Calculations on SrRh4Ga3Ge3 (space group P-6m2) with r²SCAN yield a crystallographic density D_x of 8.42 g/cc, an E_hull (compound itself excluded from the hull) of 135 meV/atom, a cohesive energy of the solid of 4.52 eV per atom and a density of states at the Fermi energy of 0.40 per eV per atom.